DFT results

| Crystal | Space group | System | Method | Electronic density of states near the Fermi level (within about 0.4 eV) [states/eV per atom] |
|---|---|---|---|---|
| Pt3TeSSe4 | P3m1 | Bi substituting for Te, 1 in 4 | rVV10 | 0.309 |